Computed values

| compound | space group | system | functional | remark | result | measured |
|---|---|---|---|---|---|---|
| Zn2SSe | P3m1 | -1.2% biaxial strain in the (0001) plane | r2SCAN meta-GGA | - | atomic volume 20.7 Å^3/atom | - |
| CdSnO2 | Imma | - | PBE+D3(BJ) | - | crystallographic density D_x 6.409 g/cc; mean distance to the closest neighbouring atom 2.216 angstrom; length of lattice vector a 5.556 angstrom; b-axis length 5.852 angstrom; c 8.387 angstrom; mean distance d_avg of the 4 nearest atoms from the Cd site 2.264 angstrom | - |
| B1 lanthanum monophosphide | - | +2.4% biaxial strain in the (001) plane | RPBE | without LO-TO splitting | highest-frequency Γ mode without LO–TO splitting 176 1/cm | - |
| lithium lanthanum double tungstate | I-4, #82 | -3% biaxial strain in the (001) plane, other dimensions held | DFT (PBE) | - | theoretical smallest valence-to-conduction band gap at the same k-point 4.042 eV | - |
| In2AlAs3 | P3m1, #156 | on the lattice of In2AlSb3 | DFT (PBE) | - | theoretical bandgap energy 0.00 eV | - |
| ordered CuGa0.5Al0.5O2 | P-3m1, #164 | +3% biaxial strain in the (0001) plane | MACE-MPA-0 (machine-learned potential) | - | strain-induced change in total energy 15.91 meV/atom; mean in-plane stress σ_∥ (positive = tensile) 7.396 GPa | - |
| Cd2BeSSe2 | I-4m2, #119 | - | r2SCAN meta-GGA | - | low-frequency dielectric constant 9.5 | - |
| LaMnZn2 | P4/mmm | -0.75% biaxial strain in the (001) plane | SevenNet-l3i5 (machine-learned potential) | - | strain-induced change in total energy 0.329 meV/atom; mean in-plane stress σ_∥ (positive = tensile) -0.376 GPa | - |
| Mn2P2S3Se3 | Cm | -1% biaxial strain in the (001) plane | LDA+U | - | magnetic moment 0.00 μ_B/atom | - |
| ordered GaAs0.75Sb0.25 | Amm2, #38 | - | r2SCAN meta-GGA | doubtful: it includes the strain energy of another functional's geometry | heat of formation -0.37 eV atom⁻¹ | - |
| GaAlNP | P3m1, #156 | - | DFT (PBEsol) | - | length of lattice vector a 3.509 angstrom; c 11.63 angstrom; crystallographic density D_x 3.794 g/cc; mean distance to the closest neighbouring atom 2.068 angstrom | - |
| B2 FeRh | Pm-3m | - | optB88-vdW | - | single-crystal elastic constant C12 174.9 GPa; single-crystal elastic constant C44 104.2 GPa; largest local spin magnetic moment μ_spin 3.114 μB; Poisson's ratio (Hill) 0.340; v_L (polycrystal) 5.550 km/s; polycrystalline shear wave velocity 2.733 km/s | ordered moment = 3.1 μB (ordered, for Fe, ferromagnetic phase, approximate) |
| w-BN | P63mc | +3% biaxial strain in the (0001) plane, other dimensions held | GW (G0W0 from PBE) | - | theoretical bandgap energy 6.92 eV | unstrained BN (hexagonal, P63/mmc): band gap = 5.9 eV |
| TaMoC2 | P-3m1, #164 | - | PET-OMAD-S (machine-learned potential) | - | bulk elastic modulus 320 GPa | - |
| RuNiAl4 | R-3m | on the lattice of RuNiSi4 | DFT (PBE) | - | theoretical bandgap energy 0.00 eV | - |
| NaAg2VF6 | P2_1/c, #14 | - | PBE+U | - | magnetic moment 0.20 μ_B/atom | - |